C$_{4}$Hf$_{2}$NbW [C2/m, no. 12] was studied in DFT-LDA (remark: doubtful: it includes the strain energy of another functional's geometry), where its E$_{f}$ equals -0.69 eV per atom.
Within GGA-PBEsol, AsLuSb [P4/nmm, no. 129] is found to have an E$_{f}$ of -0.69 eV per atom.
Within evGW0@r2SCAN, C5FeSe5 [C2/c] is found to have a computed energy band gap of 2.90 eV.
Within DFT-LDA, Ca$_{2}$Ge$_{3}$InIr$_{4}$ [P$\bar{4}$m2, no. 115] is found to have a density of electronic states g(E) within roughly 0.2 eV on either side of the Fermi level of 0.439 states/eV per atom.
Within PET-OMat-S (machine-learned potential), AlAs$_{4}$Ga$_{6}$N$_{3}$ [R3m, no. 160] is found to have a Voigt–Reuss–Hill shear modulus of 39.30 GPa, a Hill-averaged Young's modulus of 101.1 GPa, a c$_{11}$ of 122.9 GPa, a c$_{12}$ of 53.08 GPa, a c$_{13}$ of 45.93 GPa and a c$_{33}$ of 181.9 GPa.
Cs4IrS4 [C2/m] was studied in r²SCAN (remark: not the ground state), where its cell volume per atom equals 36.0 A^3/atom.
Li$_{4}$Sc$_{3}$Te$_{8}$Y [C2/m, no. 12] was studied in MS1, where its average electron effective mass equals 0.42 m_0.
corundum-type In$_{2}$O$_{3}$ was studied in DSH, where its computed min. direct gap equals 3.533 eV. As measured, In2O3 (cubic, Ia-3) has a band gap of 2.8 eV.
AlInIr$_{2}$Mg$_{2}$Ti$_{2}$ [P$\bar{4}$m2, no. 115] (+1% (001) biaxial strain, out-of-plane dimension fixed) was studied in evGW0@r2SCAN, where its computed min. direct gap equals 1.351 eV and its median optical transition energy E$_{med}$ equals 2.950 eV.
Ag$_{2}$AsCuTe$_{4}$ [I$\bar{4}$, no. 82] was studied in optB86b-vdW (remark: doubtful: it includes the strain energy of another functional's geometry), where its E$_{f}$ equals 0.06 eV per atom.
F$_{2}$NpO$_{2}$ [R$\bar{3}$m, no. 166] (ε = +3% along [11$\bar{2}$0], all other strain components zero) was studied in rVV10, where its nearest-neighbor distance averaged over all atoms equals 2.040 Å, its shortest O–neighbor distance in the first coordination shell equals 1.773 Å and its longest O–neighbour distance in the first coordination sphere equals 1.773 Å.
Ta8Cd [I4/mmm] was studied in PET-OMAD-S (machine-learned potential), where its c$_{44}$ equals 67.23 GPa, its Poisson's ratio (Voigt–Reuss–Hill average) equals 0.390, its isotropic aggregate V$_{P}$ equals 3.757 km/s, its v$_{t}$ (polycrystal) equals 1.594 km/s and its Debye temperature derived from elastic moduli equals 205.3 K.
Within r²SCAN, BrF$_{2}$Na [R$\bar{3}$m, no. 166] is found to have a hole conductivity effective mass (directional harmonic mean) of 1.281 m_0.
In2Ga2STe3 [P3m1] was studied in vdW-DF-cx (remark: doubtful: it includes the strain energy of another functional's geometry), where its E$_{f}$ equals -0.37 eV per atom.
Within HISS+SOC, AuPd$_{6}$Pt [P4/mmm, no. 123] is found to have a computed energy band gap of 0.00 eV.
delafossite AgAlO$_{2}$ [R$\bar{3}$m, no. 166] (+0.75% [11$\bar{2}$0] uniaxial strain) was studied in HLE16, where its onset of the high-absorption region (α ≥ 10/μm) equals 3.744 eV, its reflectivity R(λ = 589 nm) equals 12.41 %, its n(589 nm) equals 2.088, its imaginary refractive index (589 nm) equals 0.000, its n(193 nm) equals 1.231 and its imaginary refractive index (193 nm) equals 1.024.
In$_{2}$S$_{5}$Sr$_{2}$ [Ima2, no. 46] was studied in GGA-PBEsol, where its hole conductivity effective mass (directional harmonic mean) equals 0.471 m_0.
ordered Mg$_{0.5}$Zn$_{0.5}$Se [P1, no. 1] was studied in HSE, where its density ρ equals 4.164 g cm⁻³ and its nearest-neighbor distance averaged over all atoms equals 2.496 Å.
In$_{2}$NbO$_{8}$Sb [P2, no. 3] was studied in LAK, where its average electron effective mass equals 0.40 m_0.
Within evGW0@r2SCAN, Br [Cmce, no. 64] is found to have a computed energy band gap of 3.71 eV.
Within N12, CdLa$_{2}$Mg$_{4}$Pt [Amm2, no. 38] is found to have a density of electronic states g(E) within roughly 0.2 eV on either side of the Fermi level of 0.660 states/eV per atom.
Cd$_{2}$MgSe$_{5}$Sn$_{2}$ [R$\bar{3}$m, no. 166] (R$\bar{3}$m ordering, 40% unlike pairs) was studied in r²SCAN, where its cell volume per atom equals 24.2 A^3/atom.
Within GGA-PBEsol, Cr$_{5}$Se$_{2}$Te$_{6}$ [C2/m, no. 12] is found to have an average Cr-site bond length (first coordination sphere) of 2.713 Å.
Fe$_{5}$Ta$_{4}$Ti [P4/mmm, no. 123] ((001) biaxial strain, ε = -1.2%) was studied in r²SCAN, where its density of electronic states g(E) within roughly 0.2 eV on either side of the Fermi level equals 0.587 states/eV per atom, its near-E$_{F}$ spin polarization equals 64.13 % and its highest spin moment of any atom equals 1.467 Bohr magnetons.
IPSr$_{2}$ [R$\bar{3}$m, no. 166] was studied in AFQMC, where its cohesive energy of the solid equals 3.704 eV per atom.
Within r2SCAN+D3(BJ), C$_{5}$N$_{4}$ [R3c, no. 161] (+2.25% shear deformation between [1$\bar{1}$00] and [11$\bar{2}$0]) (remark: doubtful) is found to have a hole conductivity effective mass (directional harmonic mean) of 2.709 m_0.
Within OFR2, Pd2AsTe [P-6m2] is found to have an E$_{f}$ of -0.31 eV per atom.
Within GGA-PBEsol, Co$_{5}$Ni$_{5}$Pd$_{2}$ [C2/m, no. 12] ((010) biaxial strain, ε = -1%) is found to have a density of electronic states g(E) within roughly 0.4 eV on either side of the Fermi level of 1.152 states/eV per atom, a near-E$_{F}$ spin polarization of -65.98 %, a highest spin moment of any atom of 1.733 Bohr magnetons, a strain-induced change in total energy of 2.148 meV per atom and a mean biaxial stress (tension positive) of -3.066 GPa.
Within EAM (force field), Ag$_{5}$Al$_{4}$ [P$\bar{1}$, no. 2] (ε = +1.5% along [001], all other strain components zero) is found to have a strain-induced change in total energy of 1.644 meV per atom and a uniaxial stress σ (positive in tension) of 1.996 GPa.
Within DFT-LDA, BiGa$_{2}$Sb [P$\bar{4}$m2, no. 115] is found to have a c$_{44}$ of 33.22 GPa, a Poisson's ratio (Voigt–Reuss–Hill average) of 0.273, an isotropic aggregate V$_{P}$ of 3.588 km/s, a v$_{t}$ (polycrystal) of 2.005 km/s and a Debye temperature derived from elastic moduli of 214.5 K.
As$_{2}$CoRh [P2$_{1}$/m, no. 11] was studied in DFT-LDA (remark: doubtful: it includes the strain energy of another functional's geometry), where its E$_{f}$ equals -0.42 eV per atom.
Mg4HgPbSe4Te2 [Cm] (+1.5% biaxial strain in the (010) plane) was studied in DFT-LDA, where its average electron effective mass equals 0.21 m_0.